{"compound": "a-SiO₂ with a surface OH coverage of 4.1 per nm²", "system": "dichlorobis(cyclopentadienyl)hafnium adsorbed on a full inhibitor layer of (dimethylamino)trimethylsilane (bound by SiMe3(NMe2) + H* → SiC3H9* + C2H7N; 2.8 per nm²), surface cell area 1.45 nm²", "method": "transition-state theory on rev-vdW-DF2//r2SCAN+rVV10", "remark": "not checked against measurements; one patch of a glass that a learned potential made; the slab has a lower form; with estimated vibrations", "log10 of the molecular desorption rate constant in s⁻¹ at 150 °C": 12.4}
{"compound": "bare (110) face of tungsten", "system": "tricarbonyl(trimethylenemethane)ruthenium adsorbed on a full inhibitor layer of butylphosphonic acid (bound by BuPO3H2 → PC4H10O3* + ½ H2; 5.4 per nm²), surface cell area 1.48 nm²", "method": "transition-state theory on optB88-vdW//r2SCAN+rVV10", "remark": "not checked against measurements; with estimated vibrations", "log10 of the molecular desorption rate constant in s⁻¹ at 150 °C": 11.8, "log10 of the molecular desorption rate constant in s⁻¹ at 250 °C": 12.9}